Calculated properties

G0W0@ωB97X-D3(BJ)//ωB97X-D3(BJ) predicts that gaseous SiMe3(dmae) (name: (2-dimethylaminoethoxy)trimethylsilane) (remark: not checked against measurements) has a binding energy of occupied level 18 counted down from the HOMO, degenerate levels counted once of 21.2 eV, a binding energy of occupied level 19 counted down from the HOMO, degenerate levels counted once of 21.8 eV, a binding energy of occupied level 20 counted down from the HOMO, degenerate levels counted once of 22.7 eV, a binding energy of occupied level 21 counted down from the HOMO, degenerate levels counted once of 23.0 eV, a binding energy of occupied level 22 counted down from the HOMO, degenerate levels counted once of 23.9 eV and a binding energy of occupied level 23 counted down from the HOMO, degenerate levels counted once of 28.6 eV.